When MgCdSSe (space group Pm) is calculated with HSE, the calculated largest energy gap near the Fermi level is 2.489 eV and the calculated energy separation between the highest filled and lowest empty states is 2.489 eV.

When Pb4SnS5 (space group I4/m) is calculated with r²SCAN, the average volume per atom is 26.2 Å^3/atom.

We ran HSE on the (010) surface plane of CaMg3Zn (space group P21/m) (6.4 Å film) and found that its work function Φ is 3.28 eV.

When the (10-10) surface of HfZr2 (space group P6/mmm) (17.1 Å film) is calculated with r²SCAN+D3(BJ)-ATM, the work function Φ is 3.19 eV.

When BaSr3Cd4Sb4Br4 (space group Pm) is calculated with GGA-PBEsol, the ΔEf is -1.16 eV per atom.

We ran GGA-PBEsol on rhombohedral BiAlO3 (space group R3c) and found that its average volume per atom is 11.0 Å^3/atom.

When CaMgTe2Mo2O12 (space group P-4) is calculated with r²SCAN, the hole effective mass (harmonic mean over directions) is 2.727 m_e.

When the (010) surface of HfZr3Nb (space group P-1) (21.0 Å film) is calculated with r²SCAN, the density of electronic states g(E) within roughly 0.2 eV on either side of the Fermi level is 1.212 states/eV per atom.

We ran r²SCAN on Ag2CuSn (space group P4/mmm) and found that its cell parameter a is 4.048 angstrom and its unit cell dimension c is 4.223 angstrom.

We ran HSE on LaPdGaAl (space group R3m) and found that its density of electronic states g(E) within roughly 0.2 eV on either side of the Fermi level is 0.466 states/eV per atom and its average band velocity magnitude at EF is 5.223 10⁵ m/s.

When Nb substituting for Hf (next to 4 C and 1 N) in Hf8C4N3 (space group C2/m) (1 in 16) is calculated with HSE, the density of electronic states g(E) within roughly 0.4 eV on either side of the Fermi level is 0.189 states/eV per atom.

When a film with its surfaces parallel to the (001) planes of MnAsSe (about 8 Å thick (on the ordered crystal's own axes), with P for the outermost As) is calculated with HSE, the calculated band gap is 0.00 eV.